Q: What does PBE+rVV10L give for a sheet of WMoTe4 (+1.2% biaxial strain in its plane)?
A: The CBM depth below vacuum is 3.8 eV.

Task: estimate the PET-OMat-S (machine-learned potential) result for In₂PSb (P-4m2, no. 115).
Answer: incompressibility 46 GPa

Q: What does DFT (LDA) give for Zn4S2SeTe (P3m1)?
A: The calculated min. direct gap is 0.185 eV.

Task: estimate the TPSS result for cubic perovskite BaNbO3 (Pm-3m).
Answer: mean density of states in a window of roughly ±0.2 eV centred on EF 0.249 states/eV per atom